Calculated properties

K2SrCdSb2 [Pmc21] by Boltzmann equation in the hybrid HSE06 => relative weight of the Wigner coherence term in κ_lat at 300 K (BTE with the HSE06 hybrid functional) 15.55 %, lattice thermal conductivity anisotropy κ_max/κ_min at 300 K (HSE06) 1.86, smallest principal value of the lattice thermal conductivity tensor at 300 K (HSE06) 0.59 W/(m K), mean relative phonon linewidth at 300 K (HSE06) 2.5 %, direction-averaged lattice thermal conductivity κ_lat at 300 K from the HSE06 phonon BTE 0.85 W/(m K)
FeSi3 [P21/m] by r²SCAN => formation energy -0.1 eV atom⁻¹
Ta₂NbSe₂S₄ [#8], start: r²SCAN by G₀W₀@r2SCAN => quasiparticle renormalization factor Z at EF from G₀W₀ on top of r²SCAN 0.632, band narrowing at EF from r2SCAN to G0W0 -9 %, width of the occupied bands in r²SCAN-based single-shot GW 6.26 eV
Th₂N₃H [#156] by HSE06 => calculated direct band gap 2.50 eV, calculated band-gap energy (incl. SOC) 2.37 eV, volumetric mass density 9.92 g/cm^3, decomposition energy ΔEd (compound minus competing phases) 33 meV/atom; vs observed: Th2N3H (monoclinic): density 9.88 g/cm³ (powder, directly measured, not X-ray)
Y₃AuAl₃ [#63] by r²SCAN => current spin polarisation (positive for majority spin) 0.00 %, ħω_p (minimum over directions) 2.28 eV, largest principal plasma frequency 2.73 eV, ρλ product 24.0 10⁻¹⁶ Ω m², resistivity–mean free path product along the most favorable axis 20.3 10⁻¹⁶ Ω m², worst-axis ρλ product 29.8 10⁻¹⁶ Ω m²
La₃Ta₂N₆ [#139] by r2SCAN, harmonic => lowest Γ-point optical phonon frequency (r2SCAN, negative if imaginary) 74 1/cm, r2SCAN wavenumber of the highest optical mode at Γ excluding the non-analytical term 712 1/cm, softest cell-doubling zone-boundary phonon in r2SCAN (imaginary frequencies given as negative) 46 1/cm, r²SCAN minimum phonon frequency (negative if imaginary, otherwise set to 0) 0 1/cm, highest r2SCAN phonon frequency 889 1/cm, average phonon frequency ⟨ω⟩ calculated with r2SCAN 303 1/cm
VSbO₅ [#15] by r2SCAN+rVV10 => magnetic moment 0.0 μ_B/atom
Li₇TaO₆ [#146] by r2SCANh => electronic contribution to the dielectric constant 3.14, min. optical phonon freq. (Γ point) 190 1/cm, maximum phonon frequency ω_max at Γ (with NAC) 809 1/cm
NdMg₃ [#225] by GGA-PBEsol => phonon contribution to the resistivity at T = 300 K along the best-conducting axis 20.48 μΩ cm, resistivity anisotropy ρ_max/ρ_min 1.00, electron-phonon resistivity at 77 K in the Ziman approximation 3.76 μΩ cm, temperature coefficient of the phonon-limited resistivity at 300 K 0.355 % per K, Drude scattering time τ at 300 K 12.9 fs, unscreened plasma energy ħω_p calculated with the PBEsol functional 4.30 eV
Ti₃SnO₈ [#10] by r2SCANh (remark: without LO-TO splitting) => highest optical phonon frequency at Γ 817 1/cm
Ca4BiBr5 [C2/m] by G₀W₀@r2SCAN => G0W0 Fermi surface complexity factor for holes 3.1, minimum directional hole effective mass (G₀W₀) 0.23 m0, G₀W₀ quasiparticle hole mass in the direction of largest mass 6.34 m0, assured Fermi surface complexity factor for holes from G0W0 3.1, assured hole density-of-states effective mass (G0W0) 1.33 m0
Y₅As₄S [#71] by r²SCAN => modulus of rigidity 59 GPa, E-modulus 143 GPa
Sr₄LaTe₅ [#87] by r2SCAN+rVV10 => magnetic moment 0.0 μ_B/atom
Ba₃CuZn₃ [#44] by r²SCAN => magnetic moment 0.0 μ_B/atom
AlGeTe [#166] by r²SCAN => ε∞ (r2SCAN) 8.60
2H-niobium disulfide by r2SCAN, from the optical spectrum => ωp,intra 2.88 eV
MgZr₃N [#221] by r²SCAN => average volume per atom 18 Å^3/atom
rankinite (tricalcium disilicate), (101̄) surface plane by r²SCAN => γ_surf 1.0 J/m²
ZnAlSbTe [R3m] by HSE06, on the structure from r2SCANh, of the electrons alone, at long wavelengths => index of refraction calculated with HSE06 2.943, birefringence at the HSE06 level 0.019
Zn₃Se₂S [#9], (010) surface plane by r²SCAN => γ_surf 0.5 J/m²
InAsSe [#62] by rev-vdW-DF2 => volumetric mass density 5.54 g/cm^3
CaGaN [P4/nmm], temperature: 300 by Boltzmann equation in PET-MAD, on a structure that the potential relaxed and DFT didn't => wave-like tunneling fraction of κL at 300 K from the Boltzmann transport equation with a machine learning potential 2.95 %, 4-phonon scattering normalised by total scattering for heat-transporting modes at 300 K (phonon Boltzmann equation, MLFF) 15.5 %, Λ at κ_cum/κL = 0.5 (MLP-based phonon BTE, 300 K) 7.0 nm, a-axis lattice thermal conductivity at 300 K (BTE, machine-learned potential) 4.28 W/(m K), lattice thermal conductivity along the b axis at 300 K from the Boltzmann transport equation with a machine-learning potential 4.28 W/(m K), lattice thermal conductivity along the c axis at 300 K (BTE, MLIP) 2.59 W/(m K)
KWSbO₆ [#46] by r²SCAN => modulus of rigidity 66 GPa, E-modulus 162 GPa
SrLa₂Se₄ [#122] by r²SCAN => average volume per atom 28 Å^3/atom
hafnium ditelluride [#164] by vdW-DF3-opt2 => average volume per atom 30 Å^3/atom
holmium oxysulfide [#164] by r²SCAN => average volume per atom 16 Å^3/atom
Fe₃Co₄Ga [#123] by r²SCAN => calculated band gap 0.0 eV
MgZr₃Zn₄ [#139] by r²SCAN => average volume per atom 18 Å^3/atom
Ca₄Nb₆O₁₉ [#197] by the Bethe-Salpeter equation (on r2SCAN's bands, from G0W0's gap) => calculated energy of the lowest optically active exciton (with Eg from G0W0) 3.53 eV
Ca₄FeAl₅Si₆O₂₄(OH)₂ [#6] by r2SCAN+U => highest longitudinal piezoelectric charge constant 3.1 pC/N, piezoelectric coefficient e33 along the direction of its maximum 0.31 C m⁻², largest thin-film transverse piezoelectric coefficient e31,f 0.39 C m⁻², hydrostatic charge constant (dh) 0.4 pC/N, largest shear component of the piezoelectric tensor dij 7.1 pC/N
RbBi₄Se₇ [#12] by HSE06 => calculated band gap 1.4 eV
Sr₁₄Sn₃As₁₂ [#146] by r2SCAN+rVV10 => maximum directional lattice thermal conductivity at 300 K from the Boltzmann transport equation with r2SCAN 1.02 W/(m K)